Computed values

Compound; Symmetry; Case; Functional; Result
Bi (elemental bismuth); -; (0001) film, thickness ~8 Å, In replacing the outermost Bi atoms; PBE; D(E) averaged from about 0.2 eV below to about 0.2 eV above E_F 0.833 states/eV per atom
Hf4TiN5; I4/mmm; (110) surface, 8.9 Å thick layer; r2SCAN; D(E) averaged from about 0.2 eV below to about 0.2 eV above E_F 0.436 states/eV per atom
TaNbC2; P-6m2; -; r2SCAN; "D(E) averaged from about 0.2 eV below to about 0.2 eV above E_F 0.408 states/eV per atom; mean carrier speed at the Fermi energy 6.501 10⁵ m/s"
B2 CoFe; Pm-3m; (110) surface, 7.9 Å thick layer; PBEsol; "D(E) averaged from about 0.2 eV below to about 0.2 eV above E_F 0.658 states/eV per atom; near-E_F spin polarization -59.84 %; maximum spin magnetic moment on a single atom 2.848 μB"
CoNiCu; I4mm; (110) surface, 3.5 Å film; r2SCAN; "D(E) averaged from about 0.2 eV below to about 0.2 eV above E_F 0.792 states/eV per atom; near-E_F spin polarization -64.09 %; maximum spin magnetic moment on a single atom 2.035 μB"
KNiS2; C2/c; -; PBE; D(E) averaged from about 0.2 eV below to about 0.2 eV above E_F 0.625 states/eV per atom
CsCl-type RuTi; -; (110) surface, 8.6 Å thick layer; PBEsol; D(E) averaged from about 0.2 eV below to about 0.2 eV above E_F 0.722 states/eV per atom
WMo3N2; Imm2; (100) surface, 4.2 Å thick layer; PBEsol; D(E) averaged from about 0.2 eV below to about 0.2 eV above E_F 0.915 states/eV per atom